Within hybrid DFT (HSE06), an Ir atom occupying an Al lattice site (site 2 of 3) in Al5Mo in P6322, #182 (1-in-40 replacement) is found to have an energy of substitution of -0.06 eV.